Calculated properties

Crystal, Case, Functional, Remark, Leading-edge position of the O K-edge XAS at σ_abs = 0.25 Mb [eV], Center of gravity of the O K-edge absorption from 528 to 548 eV [eV], O K-edge XANES peak energy (peak 1 of 3) [eV], Energy position of oxygen K-edge XANES peak 2 of 3 [eV], O K-edge absorption peak energy (3rd of 3 peaks) [eV]
melt-quenched amorphous InGaZnO4 (quench rate 270 K/ps), "O atom (neighbours Zn at 1.93 Å (which has 4 O), Zn at 2.05 Å (4 O), In at 2.18 Å (6 O), In at 2.39 Å (6 O); 2.59 Å from the defect) at an O vacancy (charge 0; the missing O was bonded to 1 In, 1 Ga and 2 Zn; nearest metals Ga at 1.5 Å, Zn at 1.8 Å, In at 2.3 Å, Zn at 2.6 Å and Ga at 3.4 Å), 1 eV broadening applied, energy calibrant: measured ZnO peak", r²SCAN with half a core hole, such values missed their lab check; a learned potential made the glass; the structure isn't a minimum in HSE06; includes a lasting rearrangement of the glass, 531.01, 538.49, 533.7, 537.9, 541.1